InGaZnO<sub>4</sub> with an amorphous structure, O atom (neighbours Ga at 1.93 Å (which has 3 O), In at 2.18 Å (6 O), In at 2.18 Å (5 O), In at 2.23 Å (4 O); 2.77 Å from the defect) at an O vacancy holding one H (charge 0; as H on metal; the missing O was bonded to 2 In and 1 Ga; nearest metals Ga at 2.1 Å, Ga at 2.3 Å, In at 2.5 Å, In at 2.7 Å and In at 3.4 Å) | HSE06 on r2SCAN geometries (remark: a learned potential made the glass; it may ionize in a larger cell; this form is never the stable one in HSE06) | net s spin on the atom (in its PAW sphere): 0.010 electrons | net p spin on the atom (in its PAW sphere): 0.034 electrons